compound & symmetry & case & method & remark & result \\
\hline
RbKAu$_2$S$_2$ & Amm2 & - & DFT-LDA & - & calculated largest gap near E$_F$ 1.800 eV; calculated E$_{LUMO}$ − E$_{HOMO}$ 1.800 eV \\
(100)-oriented La$_3$Cu surface & Pnma & 3.5-Å-thick slab & WC & - & work function φ 1.92 eV \\
MgZn$_3$Se$_2$Te$_2$ & P3m1 & Fe$_{Zn}$ (next to 1 Se and 3 Te), 1-in-12 replacement & DFT-LDA & doubtful: it includes the strain energy of another functional's geometry & substitution energy 1.87 eV \\
RbNa$_2$AcI$_6$ & R3 & neutral v$_{Na}$ (site 2 of 2), relative to the pure elements, supercell of 30 atoms & DFT (r2SCAN) & - & E$_{form}$ 4.08 eV \\
(101)-oriented Sc$_2$TiZn$_3$ surface & P4/mmm & 12.3-Å-thick slab & DFT (PBEsol) & - & work function φ 3.66 eV \\
TiCu$_2$Ge & P4/mmm & Si$_{Ge}$, 25% Si-doped & DFT (PBEsol) & - & density of electronic states g(E) within roughly 0.4 eV on either side of the Fermi level 0.581 states/eV per atom \\
Ti$_6$HfCN$_6$ & R3m & O$_{N}$ (site 6 of 6), 4.17% O-doped & DFT (r2SCAN) & - & density of electronic states g(E) within roughly 0.4 eV on either side of the Fermi level 0.379 states/eV per atom \\
Ba$_2$SrIn & P4mm & neutral Ba$_{In}$, supercell size: 32 atoms & DFT (r2SCAN) & - & mean outward relaxation of the nearest neighbours around the defect 0.326 Å; greatest distance moved by any host atom 0.353 Å \\
Zr2Ag2In3Sn & Fmmm & - & hybrid DFT (HSE06) & - & K$_0$ 95 GPa \\
Ca$_3$Sn$_5$GeP$_6$ & Cm & - & rev-vdW-DF2 & - & cell volume per atom 24.1 A^3/atom \\
anti-CdI2-type dititanium oxide & P-3m1 & Pb$_{Ti}$, 1-in-18 replacement & DFT (PBEsol) & - & substitution energy 3.45 eV \\
Zr$_2$WMo$_3$ & R-3m & neutral W$_{Mo}$, relative to the pure elements, supercell of 24 atoms & PET-OMAD-S (machine-learned potential) & - & E$_{form}$ -0.01 eV \\
(010)-oriented Na$_2$ZnPH surface & P2$_1$/m & 9.9-Å-thick slab & r2SCAN+D3(BJ)-ATM & - & calculated band gap 2.07 eV \\
SrCaNH & Imma & - & DFT (r2SCAN) & - & Debye temperature from elastic wave velocities 429.6 K \\
Y$_3$Ag$_3$Ga$_8$ & C2/m & Sc$_{Y}$ (17-fold site), 1-in-6 replacement & DFT (r2SCAN) & - & density of electronic states g(E) within roughly 0.4 eV on either side of the Fermi level 0.281 states/eV per atom \\
IrRh$_6$Zn & P4/mmm & - & hybrid DFT (HSE06) & - & density of electronic states g(E) within roughly 0.4 eV on either side of the Fermi level 0.609 states/eV per atom \\
Sn$_3$BiTe$_4$ & R-3m & neutral O$_{i}$, supercell size: 32 atoms & DFT (PBEsol) & - & density of electronic states g(E) within roughly 0.4 eV on either side of the Fermi level 0.348 states/eV per atom \\
Ga$_7$AlN$_6$P$_2$ & Pm & neutral Al$_{Ga}$ (site 5 of 5), supercell size: 32 atoms & hybrid DFT (HSE06) & - & calculated largest gap near E$_F$ 0.584 eV; calculated E$_{LUMO}$ − E$_{HOMO}$ 0.584 eV \\
(100)-oriented CdHg$_2$S$_3$ surface & Cmc2$_1$ & 18.6-Å-thick slab & rSCAN & - & calculated smallest valence-to-conduction band gap at the same k-point 1.029 eV \\
Ti$_2$Co$_3$Ir$_3$ & R-3m & - & MACE-MPA-0 (machine-learned potential) & - & K$_0$ 234 GPa \\
Ca$_3$NiIn$_3$Ge$_2$ & P-62m & - & DFT (r2SCAN) & - & cell volume per atom 22.3 A^3/atom \\
Cd5S4Se & R-3m & (11-20) surface, 3.8 Å film & vdW-DF & doubtful: it includes the strain energy of another functional's geometry & specific surface energy 0.46 J/m2 \\
(110)-oriented Sc$_3$PdNi$_2$ surface & P4/mmm & 9.0-Å-thick slab & r2SCAN+rVV10 & - & work function φ 3.64 eV \\
SnS2 & R-3m & Ag substituting for Sn (site 1 of 2), 1 in 12 & PET-OMat-S (machine-learned potential) & doubtful: it includes the strain energy of another functional's geometry & substitution energy 2.63 eV \\
Rh$_2$Cu$_5$ & P-1 & Au$_{Cu}$ (next to 8 Cu and 4 Rh), 1-in-20 replacement & hybrid DFT (HSE06) & - & substitution energy 0.11 eV \\
CdZnS$_2$ & Pmn2$_1$ & - & PET-OMat-S+D3(BJ) (machine-learned potential) & - & cell volume per atom 22.1 A^3/atom \\
YNi$_4$ZnSn$_2$ & R-3m & - & DFT (PBEsol) & - & frequency of the lowest Γ-point optical mode (negative values denote imaginary frequencies) 71.52 1/cm \\
(001)-oriented α-silver metavanadate surface & - & 10.6-Å-thick slab & r2SCAN+D3(BJ) & - & calculated smallest valence-to-conduction band gap at the same k-point 2.242 eV \\
HgGeS & - & slab model of the (11-20) surface, thickness ≈ 9 Å & hybrid DFT (HSE06) & - & calculated smallest valence-to-conduction band gap at the same k-point 1.305 eV \\
Ca2ScCu9 & C2/m & - & DFT (PBEsol) & - & K$_0$ 99 GPa \\
Sc6Ir5Pt & Cmmm & (010) surface, 19.9 Å film & hybrid DFT (HSE06) & - & calculated band gap 0.00 eV \\
CrIr$_3$ & Pm-3m & - & DFT (PBEsol) & - & density of electronic states g(E) within roughly 0.4 eV on either side of the Fermi level 0.757 states/eV per atom; spin polarization ratio near the Fermi energy 36.41 %; polycrystalline shear modulus in the Voigt-Reuss-Hill approximation 240.2 GPa; VRH-averaged elastic modulus E 585.9 GPa; elastic stiffness coefficient c$_{11}$ 591.9 GPa; elastic stiffness coefficient c$_{12}$ 226.1 GPa \\